First-principles data

crystal	space group	theory	other spins edge below the valence band top [eV]	other spins edge above the conduction band bottom [eV]
Sr2GdTaO6	C2/m	r2SCAN meta-GGA	0.26	0.22
Fr2LiEuCl6	No. 225	r²SCAN+rVV10	0.20	4.09
Ce2(SeO3)3	No. 62	r²SCAN+U	1.79	0.35
C3H7O8Yb	P-1	r²SCAN+rVV10	0.26	4.12
Bi2ZnCrO6	No. 1	r²SCAN+U	0.60	1.61
Na3In3RhO8	R-3m	r2SCAN meta-GGA	0.22	1.98
Rb3Np3ZrS8	R-3m	r²SCAN+rVV10	2.16	0.35
FeCm4OS6	No. 186	r2SCAN meta-GGA	0.48	1.27